{"formula": "Sc2Ni6Si", "case": "(0001)-oriented slab, ≈11-Å-thick layer, indices in the ordered crystal's lattice basis", "xc": "DFT (r2SCAN)", "D(E) averaged from about 0.2 eV below to about 0.2 eV above EF [states/eV per atom]": 0.427}
{"formula": "Zr3CoGe2", "sg": "Pnma", "xc": "PET-OMat-S (machine-learned potential)", "formation energy from the elements [eV per atom]": -0.7}
{"formula": "PdPt2Sb2(11-20)", "sg": "No. 166", "case": "8.0-Å-thick slab", "xc": "hybrid DFT (HSE06)", "D(E) averaged from about 0.2 eV below to about 0.2 eV above EF [states/eV per atom]": 0.385}
{"formula": "ilmenite nickel titanate", "sg": "No. 148", "case": "scandium-for-nickel substitution (Sc_Ni), 1 in every 8 substituted", "xc": "r2SCAN+rVV10", "remark": "not the ground state", "total spin moment per cell [Bohr magnetons]": 13, "maximum spin magnetic moment on a single atom [Bohr magnetons]": 1.628}
{"formula": "ZnTiNb2O8", "sg": "No. 3", "case": "neutral titanium antisite on the niobium site (Ti_Nb) (4-fold site), 24-atom simulation cell", "xc": "DFT (r2SCAN)", "remark": "doubtful: the cell's symmetry or starting geometry may have kept it from a lower structure", "maximum spin magnetic moment on a single atom [Bohr magnetons]": 0.232}
{"formula": "WMoSSe3", "case": "neutral missing selenium atom (v_Se) (site 1 of 3) in a sheet, 36-atom simulation cell", "xc": "hybrid DFT (HSE06)", "remark": "doubtful", "valence band maximum below the vacuum level [eV]": 5.9}
{"formula": "Co3Ag", "sg": "No. 187", "xc": "hybrid DFT (HSE06)", "magnetic moment [μB/atom]": 1.4}
{"formula": "In2Al4P5Sb", "sg": "P3m1", "case": "neutral In interstitial, 36-atom cell", "xc": "DSH", "remark": "doubtful", "total spin moment per cell [Bohr magnetons]": 0.500, "maximum spin magnetic moment on a single atom [Bohr magnetons]": 0.009}
{"formula": "Ti2AlN MAX phase", "case": "hydrogen-for-nitrogen substitution (H_N), 1 in every 8 substituted", "xc": "DFT (r2SCAN)", "D(E) averaged from about 0.4 eV below to about 0.4 eV above EF [states/eV per atom]": 0.496}
{"formula": "RbCuMnTe2", "sg": "Imm2", "xc": "hybrid DFT (HSE06)", "calculated widest DOS gap near the Fermi level EF [eV]": 2.515, "calculated E_LUMO − E_HOMO [eV]": 2.515, "maximum spin magnetic moment on a single atom [Bohr magnetons]": 4.347}
{"formula": "CaY3(0001)", "sg": "No. 194", "case": "11.4-Å-thick slab", "xc": "SevenNet-l3i5 (machine-learned potential)", "γ_surf [J/m²]": 0.4}
{"formula": "Hf2TaSSe5", "sg": "No. 156", "case": "neutral missing selenium atom (v_Se) (site 5 of 5), supercell size: 36 atoms, reference: pure elements", "xc": "optB88-vdW", "remark": "doubtful: it includes the strain energy of another functional's geometry", "defect formation enthalpy ΔHf [eV]": 3.7}